Simulation summary

Compound & Space group & Functional & Result \\
\hline
Ba2NiAu & Amm2 & r²SCAN & Vzz(Ni) 2.99 ×10²¹ V/m²; asymmetry parameter of the electric field gradient at Ni 0.46; absolute value of the nuclear quadrupole coupling constant of nickel 11.7 MHz; maximum nickel nuclear quadrupole resonance (NQR) frequency 6.06 MHz \\
CsYSeS & P3̄m1 & r²SCAN+rVV10 & Vzz(Cs) -16.8 ×10²¹ V/m²; asymmetry parameter of the electric field gradient at Cs 0.00; absolute value of the nuclear quadrupole coupling constant of cesium 1.39 MHz; maximum cesium nuclear quadrupole resonance (NQR) frequency 0.298 MHz; Vzz(Se) 0.66 ×10²¹ V/m²; asymmetry parameter of the electric field gradient at Se 0.00 \\
NbO & Pm3̄m & r²SCAN & Vzz(Nb) -11.5 ×10²¹ V/m²; asymmetry parameter of the electric field gradient at Nb 0.00; absolute value of the nuclear quadrupole coupling constant of niobium 88.8 MHz; maximum niobium nuclear quadrupole resonance (NQR) frequency 14.8 MHz; Vzz(O) -1.61 ×10²¹ V/m²; asymmetry parameter of the electric field gradient at O 0.00 \\
Y₃PtIn₃Ge₂ & P6̄2m & r²SCAN & Vzz(Ge) -10.9 ×10²¹ V/m²; asymmetry parameter of the electric field gradient at Ge 0.00; absolute value of the nuclear quadrupole coupling constant of germanium 51.8 MHz; maximum germanium nuclear quadrupole resonance (NQR) frequency 8.64 MHz \\